Calculated properties

Li2AgVO4 (P-6m2)
functional: PET-MAD-S 1.6 (machine-learned potential)
atomic volume: 12.2 A^3/atom

Al3Ni2 (R-3m)
functional: EAM (force field)
remark: doubtful: it relaxed to a cell whose proportions differ from the given one's by over 8%
atomic volume: 14.4 A^3/atom